Pb₄CdS₃Se₂ (R3m, No. 160), under biaxial strain of +1.5% in the (11-20) plane, other dimensions fixed by SevenNet-l3i5 (machine-learned potential) => E_strained − E_unstrained 3.962 meV/atom, average in-plane stress (tensile positive) 0.914 GPa